Computed values

compound	space group	case	functional	remark	CBM effective mass [mₑ]
Mo2SSe3	P-6m2	-	MS2	-	0.67
MgZnNBr	R3m	at 1 GPa	LDA	-	0.15
MgCdZnSe3	P3m1	-	WC	-	0.10
ordered Si0.5Ge2.5N4	Pm	+2.4% uniaxial strain along [010]	PBE	-	0.27
Na3As-type Na3Sb	-	+0.75% biaxial strain in the (0001) plane	PBEsol	-	0.06
LaSb5O12	R-3m	+2.4% biaxial strain in the (0001) plane	r2SCAN	doubtful	0.94
CdInAlO4	Imma	+3% biaxial strain in the (001) plane	LDA	-	0.19
Ba2ZrSnO6	P4/mmm	-	PBEsol	-	0.39
AlNbO4	P21/c	-	PW91	doubtful	1.18
spinel LiZnNbO4	-	+1.6% uniaxial strain along [001], other dimensions held	PBEsol	-	0.89
Mg2SnSiN4	I-4	-3% biaxial strain in the (100) plane	LDA	-	0.29
Sc5InN6	Cmmm	+1.5% shear strain between [100] and [001]	PBE	-	0.28
tetragonal perovskite SrTaNO2	-	-2.4% biaxial strain in the (001) plane	PBEsol	-	0.32
ordered Ge1.5Si1.5N4	R3	-0.75% uniaxial strain along [0001]	PBE	-	0.34
K2PbSnI6	P4/mmm	-	PBE	-	0.14
WMoS3Se	-	two-dimensional structure, +1.6% uniaxial strain in its plane, at right angles to a shortest lattice vector, other dimensions held	LDA	-	0.37